Simulation summary

Ca3 Mo1 O6 (R-3, no. 148), Li_i center by r²SCAN => binding energy of a single interstitial Li atom 0.90 eV, intercalation voltage for one added Li atom 0.90 V, ΔV_rel(Li_i) 1.8 Å³, change in total cell magnetisation on addition of one lithium atom 1 Bohr magnetons
Cr1 F3 (Fddd, no. 70), Li_i center by r2SCAN+rVV10 => binding energy of a single interstitial Li atom 2.24 eV, intercalation voltage for one added Li atom 2.24 V, ΔV_rel(Li_i) 11.4 Å³, change in total cell magnetisation on addition of one lithium atom 1 Bohr magnetons
NaBa11Nd6Zn36 (Imm2), interstitial Li by GGA-PBEsol (remark: 4f moments left out) => binding energy of a single interstitial Li atom -0.19 eV, intercalation voltage for one added Li atom -0.19 V, ΔV_rel(Li_i) 12.5 Å³, change in total cell magnetisation on addition of one lithium atom 0.00 Bohr magnetons